Calculated properties

formula	space group	method	result
rhombohedral Rb4Ce3HfSe8	R-3m, rhombohedral	r²SCAN+rVV10	cerium site moment 1.07 Bohr magnetons; hafnium site moment 0.19 Bohr magnetons
HfTaMn	Imma	r²SCAN	real part ε_1 of the complex permittivity for 633 nm light 4.4; dielectric loss factor ε″ at 633 nm wavelength 31
tetragonal EuFe4Al8	I4/mmm, tetragonal	r²SCAN	calculated E_gap 0.00 eV
cubic Zr6AuSn	Pm-3, cubic	r²SCAN	nearest-neighbour Zr–Zr distance 2.72 angstrom; shortest Zr–Au distance 3.10 angstrom; shortest Zr–Sn distance 3.12 angstrom
hexagonal CeAuGe	P6_3mc, hexagonal	r²SCAN	V_zz at the Ge nucleus -3.88 ×10²¹ V/m²; asymmetry parameter η of the Ge EFG tensor 0.01; absolute value of eQV_zz/h at the germanium nucleus 18.4 MHz; highest NQR transition frequency for Ge 3.06 MHz
NaPuW2O8	I-4	r²SCAN	E_f -2.66 eV atom⁻¹
tetragonal Cs2ZnF4	I4/mmm, tetragonal	r²SCAN	V_zz at the Cs nucleus 1.79 ×10²¹ V/m²; asymmetry parameter η of the Cs EFG tensor 0.00; absolute value of eQV_zz/h at the cesium nucleus 0.148 MHz; highest NQR transition frequency for Cs 0.032 MHz; V_zz at the Zn nucleus -5.64 ×10²¹ V/m²; asymmetry parameter η of the Zn EFG tensor 0.00
NaMoO(PO4)	C2/c	r²SCAN+U	energy above hull (E_hull) 0.0 meV/atom; density 4.00 g/cm^3
Pd3Cu3Au2	Pmmm	r²SCAN	bare plasma frequency ω_pl 6.10 eV; Fermi-surface rms average of v_F 7.63 ×10⁵ m/s; product of resistivity and mean free path 10.7 ×10⁻¹⁶ Ω m²; minimum unscreened plasma frequency 5.96 eV; Drude plasma energy (maximum over directions) 6.30 eV; ρ_0λ along the best axis 10.3 ×10⁻¹⁶ Ω m²
tetragonal Sm2Fe2O3Se2	I4/mmm, tetragonal	r²SCAN	density of states effective mass for electrons 9.7 mₑ; effective conduction band density of states (300 K) 7.6e+20 cm⁻³; ΔE to next CB (same spin) 0.40 eV; valence-band hole effective mass 5.1 mₑ; DOS effective mass m*_DOS (holes) 6.1 mₑ; valence-band effective DOS at 300 K 3.8e+20 cm⁻³
tetragonal Cs2HfBrCl5	I4mm, tetragonal	r²SCAN+rVV10	average Bader charge of Cs 0.88 e; average Bader charge of Hf 2.47 e; average Bader charge of Br -0.67 e; average Bader charge of Cl -0.71 e
trigonal NaSrYH6	P3, trigonal	r²SCAN	density of states effective mass for electrons 1.6 mₑ; effective conduction band density of states (300 K) 5.1e+19 cm⁻³; energy separation between the two lowest conduction bands 0.81 eV; valence-band hole effective mass 2.0 mₑ; DOS effective mass m*_DOS (holes) 4.3 mₑ; valence-band effective DOS at 300 K 2.2e+20 cm⁻³